* PtMgSi(2 1 0) slab [Pnma, orthorhombic]: r2SCAN specific surface energy 1.20 J/m²
* K2Ca3Pt9P7 [P-6], (0001) surface: r2SCAN+rVV10 specific surface energy 0.86 J/m²
* Pd13Mg3Si2(1 1 3) slab [P4/mmm, tetragonal]: r2SCAN specific surface energy 1.53 J/m²
* spinel SnInCuS4(1 2 1) slab [Imma, orthorhombic]: r2SCAN specific surface energy 0.47 J/m²
* Ti3N4 (trititanium tetranitride) [Pm-3m, cubic], (2 1 1) slab: r2SCAN+rVV10 specific surface energy 1.33 J/m²
* orthorhombic TcSrO3(0 0 1) slab: r2SCAN specific surface energy 1.57 J/m²
* Al4GeSe2(0001) slab [R-3m, rhombohedral]: r2SCAN specific surface energy 0.03 J/m²
* ordered Mg0.5Hg0.5As2(1 3 1) slab [F222, orthorhombic]: r2SCAN (remark: perhaps lowered by a distortion) specific surface energy 0.46 J/m²
* bridgmanite (magnesium metasilicate) [Pnma, orthorhombic], (1 2 0) slab: r2SCAN specific surface energy 1.14 J/m²
* Mg4Th2Na2KP4N2Cl(0 0 1) slab [I4/mmm, tetragonal]: r2SCAN+rVV10 specific surface energy 0.25 J/m²
* Cu2CaO4(0 0 1) slab [I41/a, tetragonal]: r2SCAN+U+rVV10 specific surface energy 1.65 J/m²
* Li2CdTe2 [P3m1], (11-20) surface: r2SCAN+rVV10 specific surface energy 0.46 J/m²